Calculated properties

third transition state in the aqueous cleavage of the Si-Si bond of Si(OH)F-Si on an edge of a ten-atom cage cut from silicon and capped with H, as on a (100) face (a cluster model of silicon) by water (helped by NH3), 3 further explicit waters, etchant at 1 mol/L, associative path; at this point: H transfer by B3LYP-D4/C-PCM → silicon–silicon separation along the bond to the leaving group 4.176 angstrom, magnitude of the imaginary wavenumber 946 cm⁻¹
first intermediate in the aqueous cleavage of the Si-Si bond of SiF3-SiH3 (a cluster model of silicon) by water (helped by NH3), 3 further explicit waters, etchant at 1 mol/L, associative path; at this point: adduct by B3LYP-D4/C-PCM → silicon–silicon separation along the bond to the leaving group 2.347 angstrom, d(Si–O) of the new bond 1.668 angstrom, bond angle between the newly attached and departing groups 125 degrees